{"formula": "amorphous SiO₂ network", "case": "one Ar atom, at one cell's lowest site, centred 3.38 Å from the nearest atom of the undisturbed glass, closest contact Ar to O 3.40 Å, at rest", "xc": "r2SCAN+rVV10", "remark": "a learned potential made the glass", "highest harmonic frequency of the guest (host atoms fixed) [1/cm]": 70, "2nd highest harmonic vibrational wavenumber of the guest in the rigid glass [1/cm]": 40}